Calculated properties

Compound; Space group; System; Method; Length of lattice vector a [angstrom]; c lattice constant [angstrom]; ⟨dNN⟩ (dopant site, 6-fold coordination) [angstrom]; per-atom volume change ΔV/V0 [%]
trigonal ZrNbCN; P3m1; point defect Pb(Zr) (site 3 of 3), on 1 of 12 sublattice sites; r²SCAN; 3.138; 16.74; 2.467; 1.076